Pt2Pd5 (space group C2/m), (001) surface, 12.2 Å film | r2SCAN | average nearest-neighbor distance: 2.709 Å | film thickness measured between the outermost atomic centers: 11.12 Å | shortest interatomic distance: 2.669 Å
VW3Rh8 (space group C2/m) | PET-MAD-S 1.6 (machine-learned potential) | formation energy per atom: -0.18 eV atom⁻¹
magnesium silicide Mg2Si (space group Fm-3m), (311) slab, thickness t = 11.4 Å | HSE06 | electron affinity: 3.42 eV
calcium lanthanum titanium oxide Ca3LaTi4O12 (space group Pm), N substitutional on O (site 4 of 8), 1 out of 24 | r2SCAN | lattice parameter along the a axis: 5.423 Å | b-axis length: 7.731 Å | cell parameter along the c axis: 5.471 Å | average nearest-neighbor distance at the 2-coordinate dopant site: 1.933 Å | relative change in volume per atom: 0.027 %